First-principles data

BiGaPd6 (P4/mmm)
functional: DFT-r2SCAN
imaginary part of the dielectric constant due to interband transitions at 3 eV: 14
imaginary part of the dielectric constant due to interband transitions at 5 eV: 6.0

InTiZr3 (Cmcm)
functional: DFT-r2SCAN
imaginary part of the dielectric constant due to interband transitions at 3 eV: 14
imaginary part of the dielectric constant due to interband transitions at 5 eV: 8.3

NiBa (P63/mmc)
functional: r2SCAN+rVV10
imaginary part of the dielectric constant due to interband transitions at 0.5 eV: 39
imaginary part of the dielectric constant due to interband transitions at 0.75 eV: 23
imaginary part of the dielectric constant due to interband transitions at 1 eV: 19
imaginary part of the dielectric constant due to interband transitions at 1.25 eV: 16
imaginary part of the dielectric constant due to interband transitions at 1.5 eV: 14
imaginary part of the dielectric constant due to interband transitions at 2 eV: 14

CaAu4Ga2Sn (R-3m)
functional: DFT-r2SCAN
imaginary part of the dielectric constant due to interband transitions at 0.5 eV: 37
imaginary part of the dielectric constant due to interband transitions at 0.75 eV: 33
imaginary part of the dielectric constant due to interband transitions at 1 eV: 40
imaginary part of the dielectric constant due to interband transitions at 1.25 eV: 61
imaginary part of the dielectric constant due to interband transitions at 1.5 eV: 49
imaginary part of the dielectric constant due to interband transitions at 2 eV: 24

PtInBi (F-43m)
functional: DFT-r2SCAN
imaginary part of the dielectric constant due to interband transitions at 3 eV: 12
imaginary part of the dielectric constant due to interband transitions at 5 eV: 10

RuScY2 (Imm2)
functional: DFT-r2SCAN
imaginary part of the dielectric constant due to interband transitions at 0.5 eV: 48
imaginary part of the dielectric constant due to interband transitions at 0.75 eV: 41
imaginary part of the dielectric constant due to interband transitions at 1 eV: 29
imaginary part of the dielectric constant due to interband transitions at 1.25 eV: 24
imaginary part of the dielectric constant due to interband transitions at 1.5 eV: 20
imaginary part of the dielectric constant due to interband transitions at 2 eV: 16

SnAgSe2 (R-3m)
functional: DFT-r2SCAN
imaginary part of the dielectric constant due to interband transitions at 0.5 eV: 0.00
imaginary part of the dielectric constant due to interband transitions at 0.75 eV: 0.09
imaginary part of the dielectric constant due to interband transitions at 1 eV: 0.60
imaginary part of the dielectric constant due to interband transitions at 1.25 eV: 1.6
imaginary part of the dielectric constant due to interband transitions at 1.5 eV: 3.9
imaginary part of the dielectric constant due to interband transitions at 2 eV: 20

RuTi3Zr2 (R-3m)
functional: DFT-r2SCAN
imaginary part of the dielectric constant due to interband transitions at 0.5 eV: 115
imaginary part of the dielectric constant due to interband transitions at 0.75 eV: 68
imaginary part of the dielectric constant due to interband transitions at 1 eV: 38
imaginary part of the dielectric constant due to interband transitions at 1.25 eV: 32
imaginary part of the dielectric constant due to interband transitions at 1.5 eV: 31
imaginary part of the dielectric constant due to interband transitions at 2 eV: 27

Pd4Ca2GeSi (P-3m1)
functional: DFT-r2SCAN
imaginary part of the dielectric constant due to interband transitions at 0.5 eV: 40
imaginary part of the dielectric constant due to interband transitions at 0.75 eV: 18
imaginary part of the dielectric constant due to interband transitions at 1 eV: 9.0
imaginary part of the dielectric constant due to interband transitions at 1.25 eV: 12
imaginary part of the dielectric constant due to interband transitions at 1.5 eV: 7.8
imaginary part of the dielectric constant due to interband transitions at 2 eV: 3.8

ScCuZn2 (Fm-3m)
functional: DFT-r2SCAN
imaginary part of the dielectric constant due to interband transitions at 3 eV: 8.9
imaginary part of the dielectric constant due to interband transitions at 5 eV: 11

GaTi3Hf3Sb2 (P-62m)
functional: DFT-r2SCAN
imaginary part of the dielectric constant due to interband transitions at 3 eV: 15
imaginary part of the dielectric constant due to interband transitions at 5 eV: 8.3

Sr2Al2Si3 (C2/m)
functional: DFT-r2SCAN
imaginary part of the dielectric constant due to interband transitions at 3 eV: 16
imaginary part of the dielectric constant due to interband transitions at 5 eV: 8.5